Simulation summary

compound	space group	system	functional	remark	result
Ga-Zn-O in the amorphous phase (Ga:Zn at. ratio 2:1)	-	Zn atom (bonded to 4 O; 3.87 Å from the defect) at an O vacancy (charge 0; the missing O was bonded to 2 Ga and 1 Zn; nearest metals Ga at 1.2 Å, Ga at 1.5 Å, Zn at 2.7 Å, Ga at 3.5 Å and Zn at 3.6 Å)	DFT-r2SCAN	not checked against measurements; a learned potential made the glass; includes a lasting rearrangement of the glass; with the core hole its sign may differ	initial-state Zn 1s core-level shift (CLS) from the mean Zn binding energy in the defect-free film 0.12 eV; initial-state contribution to the Zn 1s binding energy shift, referenced to the same atom with no defect present 0.07 eV
amorphous Ta3N5	-	reaction Ta-N + H2 → Ta-H + H-N of one molecule with one Ta-N bond, at one 2.01 Å bond picked as typical, with the attacked Ta bonded to 6 N, and the leaving N to 4 Ta at angles of 87°, 94° and 152° to the bond	rev-vdW-DF2 on r²SCAN+rVV10 geometries	barely checked against measurements; a learned potential made the glass; probably about 0.2 eV too low, to judge by coupled cluster on molecules; the search is unsure in glasses with a metal; the attacked bond doesn't fully break	TS energy (relative to the isolated molecule and bare glass) 1.87 eV; energy barrier relative to the most stable pre-reaction complex at the bond 1.49 eV
F at an O vacancy near the interface of HfO2/SiO2 on Si(001) (structural model 2)	-	0.0 Å inside the Si from interface 1, where its top (001) surface meets SiO2	DFT-r2SCAN	one site in one model; not checked against measurements	passivation energy relative to F2 molecules (negative if exothermic) with the Fermi level at Si midgap -3.61 eV; passivation energy with HF, releasing 1/2 H2 (negative if exothermic, Fermi level at Si midgap) -0.80 eV
In-Zn-O in the amorphous phase (In:Zn at. ratio 5:1)	-	In atom (neighbours O at 2.13, 2.20, 2.23, 2.23, 2.28 and 2.39 Å; nearest metal Zn at 2.87 Å; 2.4 Å from the defect) at an O vacancy (charge +2; the missing O was bonded to 4 In; nearest metals In at 1.8 Å, In at 2.4 Å, In at 2.9 Å, In at 3.0 Å and Zn at 3.2 Å)	LAK ΔSCF on r²SCAN geometries	not checked against measurements; a learned potential made the glass; without the cell's charged background, about 0.2 eV higher per unit of positive charge	In 3d core-level binding energy shift relative to the In average in the defect-free film 0.30 eV
thermal ALD of MoSi2 on Si-terminated hexagonal MoSi2(10-11) from MoO2Cl2, then SiH2I2	-	doses: 10 Pa for 2 s then 100 Pa for 10 s, with 5 s purges	a mean-field microkinetic model on rev-vdW-DF2 (worse than guessing on published processes)	this model missed its lab check; some by-products' volatility is assumed; saturation is unsure, as dense layers rebuild the surface; no growth of MoSi2, with solid SiO2 favoured; that may be false, as this functional puts deposition too far uphill	net growth per cycle of molybdenum at a deposition temperature of 400 °C 0.00 atoms/nm²; net growth per cycle of silicon at a deposition temperature of 400 °C 0.00 atoms/nm²
anatase TiO2 supercell of 16 formula units with 1 La and 1 V substituting for Ti	-	lowest in energy of the arrangements tried, cell shape and volume relaxed, space group P1, parent anatase cell axes with a ≤ b	DFT (LDA)	the same calculation in PBEsol on the r2SCAN+rVV10 structure missed its lab check	electronic contribution to the permittivity along a 6.75; ε_∞ (E ∥ b) 6.46; clamped-ion dielectric constant in the c direction 6.17
H2O2 on bare h-La2O3(0001)	-	coverage 0.83 per nm², reacted: split into 2 × OH (on La), 1 O-O bond opened	r²SCAN+rVV10	other products may be lower	reaction energy for chemisorption from the gas, with reaction at the surface (negative = exothermic) -1.84 eV
clean rutile GeO2(110) surface after O → 2 Br exchange at 5.6 O sites per nm²	-	reaction O(surface) + 2 HBr(g) → 2 Br(surface) + H2O(g), A = 1.07 nm² per surface cell	HSE06//r²SCAN+rVV10	not checked against measurements; a rebuilt layer, which a real surface needn't reach; sensitive to the slab's thickness	mean differential reaction energy over the range from zero to this coverage -0.93 eV; mean energy change of the reaction on going from 3.7 nm⁻² to this coverage -2.00 eV
amorphous indium gallium zinc oxide with an atomic ratio of In:Ga:Zn = 1:3:2	-	O atom (bonded to 1 In and 2 Zn; to 1 In, 1 Ga and 1 Zn without the defect; 2.55 Å from the defect) at an O vacancy (charge +2; the missing O was bonded to 1 In, 1 Ga and 2 Zn; nearest metals Ga at 2.0 Å, Zn at 2.1 Å, Zn at 2.5 Å, In at 2.7 Å and Ga at 3.5 Å)	LAK on r²SCAN geometries	such values missed their lab check; a learned potential made the glass; includes a lasting rearrangement of the glass; the sign means little, as η is near 1	¹⁷O quadrupolar coupling constant C_Q 0.99 MHz
single hafnium atom on the (111) face of iridium	-	-	transition-state theory on PBEsol with r²SCAN+rVV10's prefactor	the same calculation in r2SCAN+rVV10 missed its lab check on barriers	surface-diffusion hop rate per path, lowest-barrier direction, 25 °C 44000 s⁻¹; surface-diffusion hop rate per path, lowest-barrier direction, 100 °C 1.5e+06 s⁻¹; surface-diffusion hop rate per path, lowest-barrier direction, 250 °C 8.8e+07 s⁻¹; surface-diffusion hop rate per path, lowest-barrier direction, 400 °C 8.3e+08 s⁻¹
N_i point defect near the interface of a-Al2O3 on a-InGaZn4O7	-	1.7 Å into the amorphous InGaZn4O7 from interface 1, bonded to 1 Al + 2 O at charge +3, bonded to 1 O + 3 Zn at charge -1, Fermi level at the VBM of amorphous InGaZn4O7, against N2 molecules	DFT-HSE06	one site in one model; not checked against measurements	formation energy of the defect with charge q = 0 4.00 eV; formation energy of the defect with charge q = -1 6.73 eV
4H-SiC	P6_3mc	arsenic-for-silicon substitution adjacent to a vanadium-for-silicon substitution, at the h site of Si and the k site of Si, spin moment 1 μB in charge state +1 and 2 μB in charge state 0	DFT-HSE06	from an extrapolated curve; such barriers missed their lab check, and real ones can be far lower	classical activation energy for hole capture at charge 0, from the CC diagram 0.94 eV
amorphous indium gallium zinc oxide with an atomic ratio of In:Ga:Zn = 1:1:4	-	O vacancy with one H 3.6 Å away (charge 0; as H on metal; the missing O was bonded to 2 In and 2 Zn; the metals nearest to the vacant site are In at 1.9 Å, In at 2.2 Å, Zn at 2.3 Å, Zn at 2.5 Å and In at 3.5 Å)	DFT-r2SCAN	not checked against measurements; a learned potential made the glass; it may ionize in a larger cell; this form is never the stable one in HSE06	standard deviation of the full EPR spectrum due to In, Ga and H hyperfine splittings 261.9 mT; overall ESR hyperfine broadening from In, Ga and H nuclei (standard deviation σ, single dominant nucleus excluded) 101.5 mT; spin PR (fraction of the ~160-atom supercell) 0.059
amorphous indium gallium zinc oxide with an atomic ratio of In:Ga:Zn = 3:2:1	-	Zn atom (with a share of the trapped electrons; neighbours O at 2.02, 2.06 and 2.10 Å; nearest metal Ga at 2.71 Å; 1.48 Å from the defect) at an O vacancy (charge 0; the missing O was bonded to 2 In, 1 Ga and 1 Zn; nearest metals Zn at 1.5 Å, Ga at 1.7 Å, In at 2.2 Å, In at 2.7 Å and In at 3.2 Å)	LAK on r²SCAN geometries	such values missed their lab check; a learned potential made the glass	C_Q(⁶⁷Zn) 11.6 MHz; asymmetry parameter η of the electric field gradient tensor 0.56
single iridium atom on the (100) face of silver	-	-	r²SCAN+rVV10	functionals disagree on its spin	adatom–surface-atom exchange energy -1.161 eV
monoclinic HfO2	P21/c	S on O's site next to Sc on Hf's site, charge 0, spin 1/2, on the O site with 3 Hf at a mean 2.08 Å, about C1 symmetry, nucleus: S with 2 O at 2.35 to 2.62 Å, 1 Sc at 2.41 Å and 3 Hf at 2.44 to 2.85 Å, part of the defect and with the most spin	DFT-HSE06	this charge is never the stable one; the isotropic part lacks core polarization	smallest-magnitude principal value of the ³³S hyperfine tensor -23.1 MHz; ³³S principal hyperfine coupling constant of intermediate magnitude -23.8 MHz; ³³S A-tensor eigenvalue with the largest absolute value 151 MHz
addition reaction WOF4 + BCl3 → W(BCl2O)ClF4 in the gas phase	-	-	transition-state theory with Eckart tunneling on CCSD(T)//ωB97X-D3(BJ)	not checked against measurements; may be far slower at low pressure; its basis overbinds saddles with such heavy atoms, so the barrier is probably too low	log10 of the high-pressure-limit rate constant (cm³ molecule⁻¹ s⁻¹) at 100 °C -22.4; log10 of the high-pressure-limit rate constant (cm³ molecule⁻¹ s⁻¹) at 200 °C -20.7; log10 of the high-pressure-limit rate constant (cm³ molecule⁻¹ s⁻¹) at 300 °C -19.6; log10 of the high-pressure-limit rate constant (cm³ molecule⁻¹ s⁻¹) at 400 °C -18.8
α-cristobalite SiO2(101) with 4.9 single silanols per nm²	-	N atom (in C6H20N4Ta; bonded to 2 H and Ta; accepting an H bond from O) of the adsorbed product of the step O-Ta(NMe2)4* + NH3 → O-Ta(NH2)(NMe2)3* + HNMe2 (earlier: Ta(NMe2)5 binds at O-H and loses NMe2 as HNMe2), coverage 0.61 per nm²	HSE06 ΔSCF on r²SCAN+rVV10 geometries	its lab check passed, but had no case like this; the product may have lower forms	N 1s core ionization energy (relative to the vacuum level of the surface with no adsorbate, calibrated using one experimental peak) 403.53 eV
F-43m InSb containing 9.0×10²⁰ cm⁻³ of Sn_In defects (6.25% of In sites)	-	periodically repeated neutral impurity, at the pure host's r2SCAN+rVV10 lattice constants, SOC not included	LAK on r²SCAN geometries	not checked against measurements	rms electron–defect scattering matrix element of the dopant multiplied by supercell volume Ω, for q = 0.96 Å⁻¹ at 0.72 eV from the conduction band edge 95 eV Å³
RhSi	Pnma	interstitial Pt	PBEsol on r²SCAN geometries	not checked against measurements; it pushes an atom of Rh off its site	Pt defect formation energy (reference: elemental bulk Pt) 2.81 eV
Ga-Zn-O in the amorphous phase (Ga:Zn at. ratio 1:1)	-	Zn atom (bonded to 3 O; to 4 O without the defect; 2.56 Å from the defect) at an O vacancy holding one H (charge -1; as H on metal; the missing O was bonded to 1 Ga and 3 Zn; nearest metals Ga at 1.8 Å, Zn at 2.6 Å, Zn at 2.6 Å, Zn at 2.7 Å and Ga at 2.8 Å)	HSE06 on r²SCAN geometries	such values missed their lab check; a learned potential made the glass; metals trap two of the electrons; includes a lasting rearrangement of the glass; the sign means little, as η is near 1	C_Q(⁶⁷Zn) -19.4 MHz
clean germanium (100) surface with p(2×2) dimer buckling	-	band of the antisymmetric C-H stretch of CH2 bonded to C and N (the lower in wavenumber of 2 such; one mode per cell) at the reacting site after the step Hf(NEtMe)4 → Hf(NEtMe)3* + NEtMe*, A_cell = 1.3 nm²	rev-vdW-DF2	the product may have lower forms	mean internuclear distance r of the bonds taking part in the stretch 1.112 angstrom
glassy TiSi2O6	-	reaction Si-O + H2O → Si-OH + H-O of one molecule with one Si-O bond, Si–O scission at a site chosen as representative, 1.61 Å bond, target Si bound to 4 O, leaving-group O shared by 1 Si and 1 Ti with a bridging angle of 139°	r²SCAN+rVV10	barely checked against measurements; a learned potential made the glass; other bonds change too; probably about 0.2 eV too low, to judge by coupled cluster on molecules; the search is unsure in glasses with a metal; the attacked bond doesn't fully break; a higher saddle may lie on the way; counted from a lower form of the glass	TS energy (relative to the isolated molecule and bare glass) 0.80 eV
reaction RuCl2(CO)3* → RuCl(CO)3* + Cl* on Ru/Si-terminated CsCl-type RuSi(110) with 6.2 CH3 per nm² preadsorbed	-	lateral cell area: 0.97 nm²	harmonic transition-state theory on RPBE//rev-vdW-DF2	the surface itself rearranges; the layer rearranges into a higher form than its reference, and a lower one may exist; an adsorbed state may be short-lived; the barrier may be too high, as the path starts above the reactants' lowest state; the saddle has no imaginary mode on a rigid slab; may be too fast, as any rise to the separated fragments isn't counted; the reactant is unbound in this method, so this means little	log₁₀ of the forward rate constant k_f (s⁻¹) at 200 °C 4.9; log₁₀ of the forward rate constant k_f (s⁻¹) at 300 °C 6.3; log₁₀ of the forward rate constant k_f (s⁻¹) at 400 °C 7.2